| Formula | Space group | System | Method | Remark | Result |
|---|---|---|---|---|---|
| the gas-phase ion-pair formation e⁻ + Te(NHMe)(NEtMe) → Te(NEtMe)⁻ + NHMe⁺ (rearranged) + e⁻ | - | - | B2GP-PLYP-D3(BJ)//ωB97X-D3(BJ) | not checked against measurements | minimum energy thermochemically required for the reaction at 0 K 6.33 eV |
| amorphous In2O3 | - | O atom (bonded to 3 In; 3.08 Å from the defect) at two interstitial H from a split H2 (charge 0; as one H on metal and a hydroxyl; the metals nearest to either H are In at 1.7 Å, In at 2.7 Å, In at 2.8 Å, In at 2.9 Å and In at 3.2 Å) | LAK on r2SCAN geometries | such values missed their lab check; a learned potential made the glass; includes a lasting rearrangement of the glass | C_Q(¹⁷O) 5.40 MHz |
| the reaction CH2OH* → CH2* + OH* on Rh(100) | - | - | harmonic transition-state theory on r2SCAN+rVV10//rev-vdW-DF2 | the same calculation in rev-vdW-DF2 missed its lab check on barriers | base-10 logarithm of the forward reaction rate constant in s⁻¹ at 200 °C 8.2; base-10 logarithm of the forward reaction rate constant in s⁻¹ at 300 °C 8.9; base-10 logarithm of the forward reaction rate constant in s⁻¹ at 400 °C 9.5; log10 kb (s⁻¹ per site, unit coverages) at 300 °C 1.1 |
| gaseous B(CH3)2(N(CH3)2) | - | - | ωB97X-D3(BJ) | - | magnitude of the dipole moment 1.20 D |
| CH3NCH2 adspecies on the Si termination of Mo5Si3(110) | - | - | detailed balance with unit sticking on optB88-vdW//rev-vdW-DF2 | the same calculation in rev-vdW-DF2 missed its lab check on binding energies | log10 k_des (s⁻¹) at 200 °C -4.9; log10 k_des (s⁻¹) at 300 °C -0.9; log10 k_des (s⁻¹) at 400 °C 2.0 |
| amorphous phase of In-Ga-Zn-O with 2:1:3 cation stoichiometry | - | O atom (bonded to 2 In and 1 Zn; 3.11 Å from the defect) at an O vacancy holding one H (charge +1; as H on metal; the missing O was bonded to 1 In and 2 Zn; nearest metals Zn at 1.8 Å, In at 2.0 Å, Zn at 2.6 Å, Zn at 3.4 Å and Zn at 3.4 Å) | DFT (r2SCAN) | not checked against measurements; a learned potential made the glass; without the cell's charged background, about 0.2 eV higher per unit of positive charge; with the core hole its sign may differ | O 1s BE shift (initial state only) vs. mean O BE of the defect-free film -0.53 eV; O 1s binding energy shift without final-state effects, relative to the same atom in the absence of the defect 0.23 eV |
| amorphous organosilicate dielectric (SiCOH) containing one -CH3 group per silicon atom (simulated as Si22C22O33H66) | - | one Cl2 molecule, diffusion bottleneck in a single cell, its center 1.33 Å from the closest atom of the guest-free glass, closest contact d(Cl–H) = 2.53 Å | transition-state theory on r2SCAN+rVV10 | not checked against measurements; the glass is a bond-switching model; for the intact gas, which may also react with the glass; a lower path may be missing; uncertain by an order of magnitude or more; a real film may be far more permeable | log₁₀ gas permeability in mol·m/(m²·s·Pa), that cell, dilute limit, 25 °C -24.2; log₁₀ gas permeability in mol·m/(m²·s·Pa), that cell, dilute limit, 200 °C -20.9; log₁₀ gas permeability in mol·m/(m²·s·Pa), that cell, dilute limit, 400 °C -19.2 |
| interstitially dissolved O in the subsurface region of CoSi(100) terminated by Co and Si | - | most favorable subsurface site in the 2.15–4.3 Å depth range for the most weakly adsorbed atom at a coverage of 5.1 O atoms per nm² (4 per supercell), the rest left on the surface | r2SCAN+rVV10 on rescaled rev-vdW-DF2 geometries | the same calculation in rev-vdW-DF2 missed its lab check on pure metals; the slab may have a lower magnetic state | relative energy vs. surface O 3.16 eV |
| gaseous tetracarbonylnickel (Ni(CO)4) | - | C atom (bonded to O and Ni; one of 4 alike), free gas-phase molecule | all-electron r2SCAN ΔSCF on r2SCAN+rVV10 geometries | its lab check passed, but lacked some of these elements | C 1s chemical shift referenced to the carbon atom bonded to 4 H in the free CH4 molecule 3.14 eV |
| non-crystalline In-Zn oxide of metal composition In:Zn = 1:5 | - | O atom (neighbours Zn at 1.98 Å (which has 4 O), Zn at 2.01 Å (4 O), Zn at 2.02 Å (4 O), Zn at 2.14 Å (4 O), Zn at 2.24 Å (4 O); 2.37 Å from the defect) at an O vacancy (charge +2; the missing O was bonded to 4 Zn; nearest metals Zn at 1.7 Å, Zn at 2.4 Å, Zn at 2.7 Å, Zn at 2.9 Å and In at 3.1 Å) | LAK on r2SCAN geometries | such values missed their lab check; a learned potential made the glass; includes a lasting rearrangement of the glass | C_Q(¹⁷O) 1.47 MHz; electric field gradient asymmetry parameter 0.80 |
| H in place of one Cu atom in the top plane of the Cu(110) surface | - | H sits at the side of the vacancy, whose formation is included | r2SCAN+rVV10 on rescaled rev-vdW-DF2 geometries | the same calculation in rev-vdW-DF2 missed its lab check on pure metals; metastable, as the impurity lies lower away from the site | substitutional formation energy of H on the Cu site relative to ½ H2(g) and bulk Cu 0.10 eV; segregation energy E_seg with respect to the same type of site at a depth of 3.7 Å (negative if this site is favoured) -1.24 eV |
| single Co adatom at a square-microfacet (A-type) step on the Re(0001) surface | - | - | transition-state theory on PBEsol with r2SCAN+rVV10's prefactor | the same calculation in r2SCAN+rVV10 missed its lab check on barriers; functionals disagree on its spin | interlayer mass-transport rate per path, hopping mechanism, downward, at 25 °C 0.0096 s⁻¹; interlayer mass-transport rate per path, hopping mechanism, downward, at 100 °C 8.4 s⁻¹; interlayer mass-transport rate per path, hopping mechanism, downward, at 250 °C 19000 s⁻¹; interlayer mass-transport rate per path, hopping mechanism, downward, at 400 °C 1.4e+06 s⁻¹ |
| gaseous Ta(allyl)Cl4 | - | name: (allyl)tetrachlorotantalum | binary-encounter-Bethe (BEB) theory on G0W0 levels//ωB97X-D3(BJ) | not checked against measurements | total electron impact ionisation cross-section at 70 eV 26.3 Å²; total electron impact ionisation cross-section at 100 eV 25.2 Å²; total electron impact ionisation cross-section at 200 eV 19.5 Å²; total electron impact ionisation cross-section at 500 eV 11.2 Å²; total electron impact ionisation cross-section at 1000 eV 6.74 Å² |
| β-Ga2O3 | C2/m | Ca on Ga's site next to Cl on O's site, charge +2, spin 1, on the Ga site with 4 O at a mean 1.84 Å and the O site with 3 Ga at a mean 1.91 Å, about C1 symmetry, nucleus: Ca with 6 O at 2.11 to 2.58 Å and 1 Cl at 2.60 Å, part of the defect, 2.18 Å from the atom with the most spin | r2SCAN on HSE06 geometries | - | quadrupole coupling constant e²qQ/h of ⁴³Ca -3.70 MHz; spin-up minus spin-down electron count in the atom's Voronoi cell 0.011 electrons |
| α-cristobalite SiO2(101) surface with 4.9 single silanol groups per nm² | - | band of the C-C stretch of CH bonded to two C and Hf (mixed with the bend of CH bonded to two C and Hf; C-C stretch of CH3 bonded to C; the highest in wavenumber of 3 such; 2 modes per cell) at the reacting site after the step O-H* + Hf(MeCp)2Me(OMe) → O-Hf(MeCp)2(OMe)* + CH4, cell area 1.6 nm² | rev-vdW-DF2 | not checked against measurements; the product may have lower forms | integrated IR absorption intensity per cell, polarised along the surface normal 1.3 km/mol |
| bare Pd(111) | - | ordered monolayer of the carboxylic acid C9H18O2 (R-COOH → RCOO* + ½ H2, R = octyl), 5.09 molecules per nm², 1 per cell | rev-vdW-DF2 | not checked against measurements; r2SCAN+rVV10's magnetism here may be an artefact | energy change per molecule on reaction of the gas with the uncoated surface (negative if energy is released) -0.85 eV; grafting energy per unit area from the vapour onto the ungrafted surface (negative = favourable) -4.3 eV/nm²; φ (uncoated substrate) 5.57 eV |